Calculated properties

trigonal TaInSe2 (P3m1), neutral In vacancy (V_{In}), 36-atom cell; DFT (PBE); N(E) within ~0.4 eV of EF 0.433 states/eV per atom
Bi2Se3, two-dimensional structure; r2SCAN+rVV10; E_vac − E_CBM 4.99 eV
monoclinic YTaO4 (P21), (100)-oriented surface, 5.1 Å film; HSE06@PBE; IP 7.91 eV
PtSe2, substitutional Sb on the Se site (Sb_{Se}) in a sheet, 12.5% Sb; DFT (r2SCAN) (remark: doubtful); vacuum work function 5.79 eV
Ru3Rh2Al5 (C2/m); DFT (LDA) (remark: doubtful: it includes the strain energy of another functional's geometry); formation energy from the elements -0.85 eV atom⁻¹
In4TeSSe2 (Cm); PBE+D3(BJ); polycrystalline shear modulus in the Voigt-Reuss-Hill approximation 13.92 GPa; E_VRH 35.47 GPa; highest zone-center phonon frequency of the computed cell 261.0 cm⁻¹; formation energy referenced to the Cm phases of In2TeSe and In2SSe 9.436 meV atom⁻¹
wurtzite GaN, (10-10)-oriented surface, 11.2 Å film; RPBE+D3 (remark: doubtful: it includes the strain energy of another functional's geometry); surface energy γ 1.77 J/m^2
hexagonal CaFI (P63/mmc); DFT (PBE); lattice parameter a 5.524 angstrom; c-axis length 8.562 angstrom; mass density 2.730 g/cm3; mean nearest-neighbor separation 2.490 angstrom; separation of the closest pair of atoms 2.140 angstrom
FeSi-type OsSi (P213); hybrid DFT (HSE06); computed minimum direct band gap 1.212 eV [experiment: band gap 0.34 eV (direct)]
cristobalite-type GeO2 (P41212), (001)-oriented surface, 11.0 Å film; HSE03; computed energy band gap 3.44 eV [experiment: bulk GeO2 (rutile, P42/mnm): band gap 4.68 eV]
orthorhombic CoNiB2 (Pmc21), (010)-oriented surface, 7.8 Å film; DFT (PBE); vacuum work function 5.00 eV
Si3Ge2Sn (Imm2); DFT (PBE) (remark: doubtful: the gap is so narrow that the bands may be inverted); average electron effective mass 0.27 mₑ
3R-WS2, two-dimensional structure, 2 layers; vdW-DF; average electron effective mass 0.34 mₑ
monoclinic W2S3Se (C2/m), two-dimensional structure, 2 layers; PBE0@PBE; computed minimum direct band gap 2.761 eV
tetragonal SiHfO4 (P4/nbm), (100)-oriented surface, 10.1 Å film; revPBE; computed energy band gap 4.05 eV [experiment: bulk SiHfO4 (amorphous): band gap 6.0 eV]
hexagonal LiBaBi (P-6m2), (11-20)-oriented surface, 9.7 Å film; SevenNet-0 (machine-learned potential); surface energy γ 0.47 J/m^2
trigonal GdY2N3 (P-3m1), (11-20)-oriented surface, 5.2 Å film; DFT (PBEsol); surface energy γ 2.57 J/m^2
MnCoPtNi (Pmm2); DFT (LDA); N(E) within ~0.2 eV of EF 1.427 states/eV per atom; ⟨vF⟩ 1.942 10⁵ m/s; spin polarization near EF -1.65 %; largest atomic spin magnetic moment 2.896 Bohr magnetons
diamond cubic Si, (111)-oriented surface, 15.7 Å film, hydrogen-capped; DFT (r2SCAN); E_vac − E_CBM 3.76 eV
HfReS2Se2 (P-6m2), Br substituting for S, 1 in 8; PBE+D3(BJ); substitution energy 1.19 eV
tetragonal LiAg3 (I4/mmm), (100)-oriented surface, 6.0 Å film; PBEsol+SOC (remark: doubtful); N(E) within ~0.2 eV of EF 0.375 states/eV per atom
Pb4CdSTe4 (R3m), (11-20) surface, 6.6 Å film; DFT (PBEsol); E_vac − E_CBM 4.31 eV
rhombohedral CrFeO3 (R32), substitutional Ti on the Cr site (Ti_{Cr}), 1 in 8; DFT (PBEsol) (remark: doubtful: the moment doesn't fit the electron count, so bands are partly filled on this k-mesh); total magnetization of the cell 2.841 Bohr magnetons; largest atomic spin magnetic moment 3.337 Bohr magnetons
hexagonal FeCo3 (P-6m2); DFT (PBEsol); lattice parameter a 2.453 angstrom; c-axis length 8.066 angstrom; mass density 9.193 g/cm3; mean nearest-neighbor separation 2.438 angstrom; separation of the closest pair of atoms 2.434 angstrom